DFT results

Q: What does SevenNet-l3i5 (machine-learned potential) give for AsNi11Si4 in Ama2 (large pair separation)?
A: The interaction energy of the pair (negative for attraction) is 0.020 eV.

Task: estimate the AM05 result for GaGe10Si6Sn7 in P1 (close dopant pair) (remark: doubtful: it includes the strain energy of another functional's geometry).
Answer: interaction energy of the pair (negative for attraction) 0.190 eV

Q: What does HSE06 give for Cd2N27Sc25 in Immm (close dopant pair) (remark: doubtful: it includes the strain energy of another functional's geometry)?
A: The interaction energy of the pair (negative for attraction) is 0.064 eV.

Task: estimate the r2SCAN result for Ca2In7Rh2Sn in P1 (close dopant pair) (remark: doubtful).
Answer: interaction energy of the pair (negative for attraction) 0.281 eV